compound, symmetry, theory, result
monoclinic Al7Mg3Pt4, C2/m, DFT (r2SCAN), Pt–Al nearest-neighbor distance 2.47 angstrom; Mg–Pt nearest-neighbor distance 2.81 angstrom
tetragonal Pt9Y2Zn, P4/mmm, DFT (r2SCAN), Pt–Pt nearest-neighbor distance 2.73 angstrom; Pt–Zn nearest-neighbor distance 2.73 angstrom; Y–Pt nearest-neighbor distance 2.87 angstrom
Tb2O2(CO3), Cmcm, DFT (r2SCAN), C–O nearest-neighbor distance 1.27 angstrom; Tb–O nearest-neighbor distance 2.29 angstrom
hexagonal Mg12Sn7Sr2, P-6, DFT (r2SCAN), Mg–Sn nearest-neighbor distance 2.82 angstrom; Sr–Sn nearest-neighbor distance 3.54 angstrom
Li3PbMnO6, P1, DFT (r2SCAN), Mn–O nearest-neighbor distance 1.74 angstrom; Li–O nearest-neighbor distance 1.91 angstrom; Pb–O nearest-neighbor distance 2.07 angstrom
orthorhombic KMnTe3Tm, Cmcm, r2SCAN+rVV10, Mn–Te nearest-neighbor distance 2.68 angstrom; Tm–Te nearest-neighbor distance 3.05 angstrom; K–Te nearest-neighbor distance 3.53 angstrom
trigonal CrF6LiMn, P-31c, r2SCAN+U, Cr–F nearest-neighbor distance 1.92 angstrom; Mn–F nearest-neighbor distance 2.12 angstrom; Li–F nearest-neighbor distance 2.14 angstrom
trigonal GdRb2S4Y, P-3m1, r2SCAN+rVV10, Y–S nearest-neighbor distance 2.77 angstrom; Gd–S nearest-neighbor distance 2.78 angstrom; Rb–S nearest-neighbor distance 3.30 angstrom
triclinic C13H16ClNOS, P-1, r2SCAN+rVV10, H–O nearest-neighbor distance 0.99 angstrom; C–H nearest-neighbor distance 1.08 angstrom; C–N nearest-neighbor distance 1.33 angstrom; C–C nearest-neighbor distance 1.37 angstrom; C–S nearest-neighbor distance 1.68 angstrom; H–Cl nearest-neighbor distance 2.04 angstrom
orthorhombic Am3O7U, Cmcm, r2SCAN+U, U–O nearest-neighbor distance 2.12 angstrom; Am–O nearest-neighbor distance 2.27 angstrom
cubic GeLi4, P2_13, DFT (r2SCAN), Li–Ge nearest-neighbor distance 2.61 angstrom
orthorhombic Cu4Y3Zn4, Immm, DFT (r2SCAN), Cu–Zn nearest-neighbor distance 2.51 angstrom; Y–Cu nearest-neighbor distance 2.93 angstrom
hexagonal FeSb2Sc3Zr3, P-62m, DFT (r2SCAN), Sc–Fe nearest-neighbor distance 2.65 angstrom; Sc–Sb nearest-neighbor distance 2.97 angstrom; Zr–Sb nearest-neighbor distance 3.03 angstrom
triclinic Cu7KS4, P1, DFT (r2SCAN), Cu–S nearest-neighbor distance 2.23 angstrom; K–S nearest-neighbor distance 3.19 angstrom
triclinic Cl8O9Re4, P-1, r2SCAN+rVV10, Re–O nearest-neighbor distance 1.65 angstrom; Re–Cl nearest-neighbor distance 2.20 angstrom
Ca2Pt2Bi, C2/c, DFT (r2SCAN), Pt–Pt nearest-neighbor distance 2.62 angstrom; Pt–Bi nearest-neighbor distance 2.77 angstrom; Ca–Pt nearest-neighbor distance 2.99 angstrom
tetragonal InRu4Sc5, P4/mmm, DFT (r2SCAN), Sc–Ru nearest-neighbor distance 2.69 angstrom; Sc–In nearest-neighbor distance 3.14 angstrom
cubic AlFeNbNi, F-43m, DFT (r2SCAN), Fe–Al nearest-neighbor distance 2.58 angstrom; Nb–Fe nearest-neighbor distance 2.58 angstrom; Nb–Ni nearest-neighbor distance 2.58 angstrom
orthorhombic Co2Fe3Ir3, Pmmm, DFT (r2SCAN), Fe–Ir nearest-neighbor distance 2.50 angstrom; Fe–Co nearest-neighbor distance 2.51 angstrom; Co–Ir nearest-neighbor distance 2.61 angstrom
tetragonal La2P4Pd3Pt, P-4m2, DFT (r2SCAN), Pd–P nearest-neighbor distance 2.43 angstrom; Pt–P nearest-neighbor distance 2.50 angstrom; La–P nearest-neighbor distance 3.19 angstrom
monoclinic Al2NiZr2, C2/c, DFT (r2SCAN), Ni–Al nearest-neighbor distance 2.40 angstrom; Zr–Ni nearest-neighbor distance 2.83 angstrom
orthorhombic BaGa3Mg, Cmcm, DFT (r2SCAN), Ga–Ga nearest-neighbor distance 2.50 angstrom; Mg–Ga nearest-neighbor distance 2.72 angstrom; Ba–Ga nearest-neighbor distance 3.46 angstrom
cubic Ba2CoO6Pa, Fm-3m, r2SCAN+U, Co–O nearest-neighbor distance 1.96 angstrom; Pa–O nearest-neighbor distance 2.16 angstrom; Ba–O nearest-neighbor distance 2.92 angstrom
C15H12N4O, P-1, r2SCAN+rVV10, C–H nearest-neighbor distance 1.08 angstrom; C–N nearest-neighbor distance 1.32 angstrom; N–N nearest-neighbor distance 1.32 angstrom; C–O nearest-neighbor distance 1.33 angstrom; C–C nearest-neighbor distance 1.38 angstrom
orthorhombic C5H3N3, P2_12_12_1, r2SCAN+rVV10, C–H nearest-neighbor distance 1.08 angstrom; C–N nearest-neighbor distance 1.15 angstrom
monoclinic PtTa2Te6, C2/m, r2SCAN+rVV10, Pt–Te nearest-neighbor distance 2.67 angstrom; Ta–Te nearest-neighbor distance 2.77 angstrom
monoclinic Ag2BaGeS3Se, Cm, r2SCAN+rVV10, Ge–S nearest-neighbor distance 2.22 angstrom; Ge–Se nearest-neighbor distance 2.35 angstrom; Ag–S nearest-neighbor distance 2.56 angstrom; Ba–S nearest-neighbor distance 3.25 angstrom
orthorhombic boron monoselenide (BSe), Fmm2, r2SCAN+rVV10, B–B nearest-neighbor distance 1.71 angstrom; B–Se nearest-neighbor distance 2.09 angstrom
rhombohedral C4Hf8N, R-3m, DFT (r2SCAN), Hf–C nearest-neighbor distance 2.26 angstrom; Hf–N nearest-neighbor distance 2.32 angstrom
orthorhombic Cm4Rh3Cu, Pmm2, DFT (r2SCAN), Rh–Cu nearest-neighbor distance 2.63 angstrom; shortest Cm–Rh bond length 2.83 angstrom
SrSn5Cl12, C2/m, r2SCAN+rVV10, Sn–Cl nearest-neighbor distance 2.85 angstrom; Sr–Cl nearest-neighbor distance 2.89 angstrom
La5InAl4, P4/mmm, DFT (r2SCAN), La–Al nearest-neighbor distance 3.30 angstrom; La–In nearest-neighbor distance 3.41 angstrom